W(110), with half a layer of O in threefold hollows (2×1), bis(ethylcyclopentadienyl)ruthenium adsorbed on a full inhibitor layer of butanethiol (bound by BuSH → C4H9S* + ½ H2; 5.3 per nm²), less one molecule per cell,, 1.70 nm² cell, gas at 10 Pa by transition-state theory on optB88-vdW//r2SCAN+rVV10 (remark: not checked against measurements; the reference layer relaxed to a lower form; with estimated vibrations) -> log10 of the equilibrium fractional coverage by the intact molecule, ignoring reactions (250 °C) -6.3
bare (100) face of TiN, tricarbonyl(cycloheptatriene)molybdenum adsorbed on a full inhibitor layer of ethanol (bound by EtOH → C2H5O* + ½ H2; 6.7 per nm²), 1.78 nm² cell, gas at 10 Pa by transition-state theory on r2SCAN+rVV10 (remark: not checked against measurements; its electronic state is in doubt; with estimated vibrations) -> log10 of the equilibrium fractional coverage by the intact molecule, ignoring reactions (250 °C) -10.2
α-cristobalite SiO2(101) at a coverage of 4.9 Cl nm⁻², tetrakis(ethylmethylamido)hafnium adsorbed, 1.63 nm² cell, gas at 10 Pa by transition-state theory on r2SCAN+rVV10 (remark: not checked against measurements) -> log10 of the equilibrium fractional coverage by the intact molecule, ignoring reactions (250 °C) -9.5
m-HfO2(-111) with surface hydroxyls present as bridging OH (2.3 nm⁻²) and terminal OH (2.3 nm⁻²), RuO4 adsorbed, 1.31 nm² cell, gas at 10 Pa by transition-state theory on HSE06-D3(BJ)//r2SCAN+rVV10 (remark: not checked against measurements) -> log10 of the equilibrium fractional coverage by the intact molecule, ignoring reactions (250 °C) -3.2
pristine Ru(0001), (cyclopentadienyl)tris(dimethylamido)hafnium adsorbed on a full inhibitor layer of 1-octanethiol (bound by OctSH → C8H17S* + ½ H2; 5.7 per nm²), 1.57 nm² cell, gas at 10 Pa by transition-state theory on optB88-vdW//r2SCAN+rVV10 (remark: not checked against measurements; with estimated vibrations) -> log10 of the equilibrium fractional coverage by the intact molecule, ignoring reactions (250 °C) -9.2
bare Cu(111), bis(acetylacetonato)dicarbonylruthenium adsorbed, 1.48 nm² cell, gas at 10 Pa by transition-state theory on r2SCAN+rVV10 (remark: the adsorbed molecule has a nearly broken bond) -> log10 of the equilibrium fractional coverage by the intact molecule, ignoring reactions (250 °C) 0.0